Simulation summary

DFT (PBEsol) predicts that NaSbO2 (C2/c, No. 15) has an incompressibility of 41 GPa.
DFT-LDA gives GeSn2 (P3m1, No. 156) an average DOS within approximately ±0.4 eV of the Fermi level of 0.136 states/eV per atom.
DFT (PBEsol) predicts that TiV3 (Fm-3m, No. 225) has a lowest optical phonon frequency at Γ (imaginary shown as negative) of 99.42 1/cm.
hybrid DFT (HSE06) predicts that Hf4ZnCu (P4/mmm, No. 123) (remark: without LO-TO splitting) has a highest phonon wavenumber at q = 0 (without LO–TO splitting) of 173 1/cm.
SCAN predicts that GaAl5P5Sb (P3m1, No. 156) has a computed smallest valence-to-conduction band gap at the same k-point of 0.417 eV.
LDA+U predicts that kesterite Cu2ZnSnS4 (+2.4% (001) biaxial strain, out-of-plane dimension fixed) has a computed smallest valence-to-conduction band gap at the same k-point of 0.337 eV.
DFT (r2SCAN) gives FePd7 (Fm-3m) a magnetization M of 0.8 μB per atom.
PBE0 predicts that GaAl2P3 (Imm2, No. 44) (at 8 gigapascals) has a computed smallest valence-to-conduction band gap at the same k-point of 3.197 eV.